Computed values

compound, space group, case, functional, result
BaIr3Ga2, P6/mmm, 193Ir Mössbauer spectrum, r2SCAN, iridium quadrupole splitting Δ -2.34 mm/s; principal EFG component Vzz at the Ir site -15.2 ×10²¹ V/m²; asymmetry parameter of the electric field gradient at Ir 0.10
CaYAuZn, P4mm, Au-197 Mossbauer data, r2SCAN, gold quadrupole splitting Δ -1.09 mm/s; principal EFG component Vzz at the Au site -10.3 ×10²¹ V/m²; asymmetry parameter of the electric field gradient at Au 0.00
GdPdAuSi₂, I4̄m2, Au-197 Mossbauer data, r2SCAN, gold quadrupole splitting Δ -0.43 mm/s; principal EFG component Vzz at the Au site -4.02 ×10²¹ V/m²; asymmetry parameter of the electric field gradient at Au 0.02
AuP, Imma, Au-197 Mossbauer data, r2SCAN, gold quadrupole splitting Δ -6.33 mm/s; principal EFG component Vzz at the Au site -59.6 ×10²¹ V/m²; asymmetry parameter of the electric field gradient at Au 0.09
TiIrTe₄, P2/m, Ir-193 Mossbauer data, r²SCAN+rVV10, iridium quadrupole splitting Δ 2.03 mm/s; principal EFG component Vzz at the Ir site 13.2 ×10²¹ V/m²; asymmetry parameter of the electric field gradient at Ir 0.01
SrAu₂Al₂, I4/mmm, Au-197 Mossbauer data, r2SCAN, gold quadrupole splitting Δ 0.10 mm/s; principal EFG component Vzz at the Au site 0.92 ×10²¹ V/m²; asymmetry parameter of the electric field gradient at Au 0.00
Cd2AuGaTe4, I-42m, 197Au Mössbauer spectrum, r²SCAN+rVV10, gold quadrupole splitting Δ 0.62 mm/s; principal EFG component Vzz at the Au site 5.81 ×10²¹ V/m²; asymmetry parameter of the electric field gradient at Au 0.00
Sr₆CuAu₂, Pnnm, Au-197 Mossbauer data, r2SCAN, gold quadrupole splitting Δ 0.21 mm/s; principal EFG component Vzz at the Au site 1.94 ×10²¹ V/m²; asymmetry parameter of the electric field gradient at Au 0.32
Pd₃Au₂In₄, C2/m, Au-197 Mossbauer data, r2SCAN, gold quadrupole splitting Δ 1.87 mm/s; principal EFG component Vzz at the Au site 15.9 ×10²¹ V/m²; asymmetry parameter of the electric field gradient at Au 0.83
NbRuRhIr, Pmmm, Ir-193 Mossbauer data, r2SCAN, iridium quadrupole splitting Δ -0.58 mm/s; principal EFG component Vzz at the Ir site -3.74 ×10²¹ V/m²; asymmetry parameter of the electric field gradient at Ir 0.20
Ca₃Au₂Sn, P4/mmm, Au-197 Mossbauer data, r2SCAN, gold quadrupole splitting Δ 0.85 mm/s; principal EFG component Vzz at the Au site 7.99 ×10²¹ V/m²; asymmetry parameter of the electric field gradient at Au 0.00
LaIr2Sn2, I4/mmm, 193Ir Mössbauer spectrum, r2SCAN, iridium quadrupole splitting Δ -0.98 mm/s; principal EFG component Vzz at the Ir site -6.38 ×10²¹ V/m²; asymmetry parameter of the electric field gradient at Ir 0.00